amorphous InGaZnO4 surface carrying 6.9 × 10¹⁴ OH/cm², band of the bend of OH bonded to Ga (the higher in wavenumber of 2 such; one mode per cell) at the reacting site before the step O-H* + O-ZnEt* → (O)2Zn* + C2H6 (earlier: ZnEt2 binds at O-H and loses Et as C2H6), 1.2 nm² cell / PBEsol (remark: not checked against measurements; one small patch, and a learned potential made the glass; rough, from few k-points) / infrared intensity (per cell, summed over both in-plane directions): 100 km/mol